Computed values

compound & space group & case & functional & remark & specific surface energy [J m-2] & expt. \\
\hline
SiC & R-3m & (11-20) surface, 4.6 Å film & PET-OMat-S (machine-learned potential) & - & 2.36 & SiC (phase not stated): mean surface energy 2.8 J/m² (ceramic) \\
monoclinic Ga2 N5 Sc3 & C2/m & (100) slab, 18.0-Å-thick slab & PBEsol & - & 2.71 & - \\
orthorhombic Mo1 W1 & Cmme & (110) slab, 9.0-Å-thick slab & PET-OMat-S (machine-learned potential) & - & 3.16 & - \\
cubic Pt1 S1 Si1 & P2$_{1}$3 & (001) slab, 11.7-Å-thick slab & PBE & - & 1.07 & - \\
MgAgAs-type TiPtGe & - & (110) slab, 4.2-Å-thick slab & PBE & doubtful: it includes the strain energy of another functional's geometry & 1.78 & - \\
Al6P4SbAs & Cm & (010) surface, 17.9 Å film & PET-MAD-S 1.6 (machine-learned potential) & - & 0.97 & - \\
trigonal Cu2 Ga1 In1 O4 & P$\bar{3}$m1 & (10$\bar{1}$0) slab, 13.6-Å-thick slab & PBE+U & doubtful: it includes the strain energy of another functional's geometry & 0.38 & - \\
rock-salt PbSe & - & (110) slab, 8.6-Å-thick slab & revPBE & doubtful: it includes the strain energy of another functional's geometry & 0.24 & - \\
tetragonal Pt$_{2}$Si & - & (100) slab, 3.9-Å-thick slab & SevenNet-l3i5 (machine-learned potential) & doubtful & 1.25 & - \\
alpha-quartz GeO2 & P3121 & (0001) surface, 5.8 Å film & PBE+D3(BJ) & - & 1.75 & - \\
monoclinic B3 Fe4 & C2/c & (001) slab, 3.7-Å-thick slab & PET-OMat-S (machine-learned potential) & - & 3.40 & - \\
orthorhombic Co1 P1 Re1 & Pnma & (010) slab, 7.6-Å-thick slab & LDA & doubtful: it includes the strain energy of another functional's geometry & 2.91 & - \\